DFT results

## amorphous HfO2 on amorphous SiO2, Si atom (bonded to 3 O at 1.69 to 1.78 Å; 1.5 Å from the defect's centre; 2.1 Å into the amorphous SiO2 from the interface) at an O vacancy (charge -1; spin moment 1 μB; 3.1 Å into the amorphous SiO2 from the interface) in a stack
r2SCAN ΔSCF on HSE06 geometries results
remark: atoms' shifts narrowly missed their lab check; one small model of the interface; the mean of any spin-split line; the frozen core made Si's shifts 12% too large in test molecules; not converged with the cell's size
Si 2p BE shift (reference: mean peak position inside the amorphous SiO2, defect absent): -2.19 eV

## SiO2 on (001)-oriented Si, Si atom (bonded to 3 O at 1.63 to 1.66 Å and 1 Si at 2.42 Å; 1.4 Å from the defect's centre; 2.5 Å into the amorphous SiO2 from the interface) at an O vacancy (charge 0; 3.1 Å into the amorphous SiO2 from the interface) in a stack
PBEsol ΔSCF on HSE06 geometries results
remark: atoms' shifts narrowly missed their lab check; one small model of the interface; the frozen core made Si's shifts 12% too large in test molecules
change in the same atom's Si 2p binding energy on introducing the defect: -0.58 eV
Si 2p initial-state shift referenced to the same atom without the defect: -0.16 eV
screening part of the defect-induced Si 2p core-level shift (same atom, with vs. without the defect): -0.42 eV

## nitrided 4H-SiC/SiO2 stack with (0001) and (000-1) interfaces, Si atom (bonded to 2 O at 1.56 to 1.61 Å, 1 H at 1.65 Å and 1 N at 1.66 Å; 3.0 Å from the defect's centre; 1.4 Å into the amorphous SiO2 from the interface at the Si face (0001) of 4H-SiC) at an O vacancy (charge +2; 2.0 Å into the amorphous SiO2 from the interface at the Si face (0001) of 4H-SiC) in a stack
PBEsol ΔSCF on HSE06 geometries results
remark: atoms' shifts narrowly missed their lab check; one small model of the interface; atoms move off their sites; the frozen core made Si's shifts 12% too large in test molecules; includes this model's interface dipole
Si 2p core-level shift relative to the mean binding energy inside defect-free 4H-SiC: 2.49 eV
initial-state contribution to the Si 2p core-level shift relative to the mean line position inside defect-free 4H-SiC: 1.86 eV
screening term in ΔEB(Si 2p), with the mean line inside the defect-free 4H-SiC taken as zero: 0.63 eV

## diamond cubic Si (Fd-3m), Bi on Si's site next to Zn on Si's site, charge -1, atom: Si with 1 Zn at 2.32 Å and 3 Si at 2.33 to 2.34 Å, 2.3 Å from the defect
PBEsol ΔSCF on r2SCAN geometries results
remark: such values missed their lab check; one k-point can split like atoms by about 0.3 eV; the frozen core may make Si's shifts 10 to 20% too large
Si 2p core-level shift relative to the perfect crystal: -0.87 eV

## SiO2 on relaxed Si0.75Ge0.25(001), Si atom (bonded to 1 O at 1.67 Å and 3 Si at 2.32 to 2.44 Å; 1.8 Å into the Si0.75Ge0.25 from the interface) in a stack
HSE06 ΔSCF results
remark: atoms' shifts narrowly missed their lab check; one small model of the interface; the alloy is an ordered stand-in; the frozen core made Si's shifts 12% too large in test molecules
Si 2p binding energy shift relative to the average inside the Si0.75Ge0.25 layer: 0.90 eV

## HfO2/SiO2/Si(001) structure with nitridation of the SiO2 layer, Si atom (bonded to 4 O at 1.59 to 1.67 Å; 1.9 Å into the amorphous SiO2 from the SiO2/HfO2 interface nearest the channel's upper face) in a stack
r2SCAN ΔSCF on HSE06 geometries results
remark: atoms' shifts narrowly missed their lab check; one small model of the interface; the frozen core made Si's shifts 12% too large in test molecules; includes this model's interface dipole
Si 2p core-level shift with respect to the mean binding energy in the silicon interior: 3.71 eV